Simulation summary

formula  symmetry  theory  ΔHf [eV atom⁻¹]
CaZn2MnN16H32Cl8  P2/m  r2SCAN+rVV10  -0.5